First-principles data

formula	space group	case	functional	result	experimental value
Heusler LiRhGa<sub>2</sub>	-	-	r2SCAN+rVV10	energy of formation -0.6 eV/atom	-
Zn<sub>16</sub>SbS<sub>15</sub>	I-43m	-	DFT (r2SCAN)	density 4.26 g/cm³; energy above competing phases 55 meV/atom; cohesive energy 3.07 eV/atom; states at Fermi level 0.24 per eV per atom	-
Cu-Au compound Cu<sub>26</sub>Au	Fm-3m	-	DFT (r2SCAN)	shear modulus 59 GPa; Young's modulus 157 GPa	-
yttrium tin telluride Y<sub>2</sub>SnTe	P4/mmm	(001) surface	r2SCAN+rVV10	surface energy 0.8 J/m2	-
GeSi<sub>31</sub>	I-43m	-	DFT (r2SCAN)	bulk modulus 96 GPa	-
CdZn3Se4	P-43m	Cu on Zn's site	r2SCAN, against HSE06's band edges	defect's acceptor level, above the valence-band top 0.81 eV; defect's deepest level, from the nearer band edge 0.81 eV	-
Li-Sc-Re compound LiSc<sub>2</sub>Re	Fm-3m	(331) surface	DFT (r2SCAN)	surface energy 1.5 J/m2	-
(11-20)-oriented BaGaSiH surface	P3m1	-	r2SCAN+rVV10	surface energy 0.9 J/m2	-
Sc-Au-Al compound ScAuAl	P-62c	-	DFT (r2SCAN)	net moment 0.0 μB/atom	-
Pt-Cu compound PtCu<sub>26</sub>	Fm-3m	-	DFT (r2SCAN)	bulk modulus 167 GPa	-
Zr-Ir-Cd compound Zr<sub>2</sub>Ir<sub>2</sub>Cd	Immm	(112) surface	DFT (r2SCAN)	surface energy 1.5 J/m2	-
sodium lutetium copper sulfide Na<sub>7</sub>Lu<sub>8</sub>CuS<sub>16</sub>	Cm	-	hybrid DFT (HSE06)	density 5.10 g/cm³; energy above competing phases 12 meV/atom	-
KTlO2	R-3m	-	DFT (r2SCAN)	calculated least direct gap 1.41 eV	-
(110)-oriented zincblende InP surface	F-43m	-	r2SCAN+rVV10	surface energy 0.8 J/m2	surface energy = 0.86 J/m² (single crystal, (110) face, indentation bend fracture)
magnesium cobalt oxide Mg<sub>26</sub>CoO<sub>27</sub>	Fm-3m	-	DFT (r2SCAN)	density 3.74 g/cm³; energy above competing phases 6 meV/atom; cohesive energy 5.24 eV/atom	-
titanium lead boride Ti<sub>3</sub>PbB	Pm-3m	-	r2SCAN+rVV10	calculated band gap 0.0 eV	-